Calculations on Y2NiPt [Fm-3m] with r²SCAN yield an average volume per atom of 20 Å³ per atom.
Calculations on KIr2SiB [I4mm] with r²SCAN yield an average volume per atom of 20 Å³ per atom.
With r²SCAN, we obtain for Ni2Al2Si [P3m1] an average volume per atom of 13 Å³ per atom.
Calculations on RbZrRh5As2 [P4/mmm] with GGA-PBE yield an average volume per atom of 20 Å³ per atom.